DFT results

Al<sub>2</sub>Ti<sub>2</sub>GeO<sub>9</sub> in C2/c by r²SCAN, from the elastic constants -> longitudinal sound speed of a polycrystal 9.23 km/s, shear sound speed of a polycrystal 5.08 km/s, Debye temperature from the elastic constants 792 K
rutile GeO<sub>2</sub> by r²SCAN, from the elastic constants -> longitudinal sound speed of a polycrystal 8.50 km/s, shear sound speed of a polycrystal 4.89 km/s, Debye temperature from the elastic constants 755 K [observed: longitudinal speed of sound = 8.56 km/s (rutile, 298 K), transverse speed of sound = 4.902 km/s (rutile, 293 K, Hill average of single-crystal elastic constants, ultrasonic pulse), Debye temperature = 870 K (tetragonal)]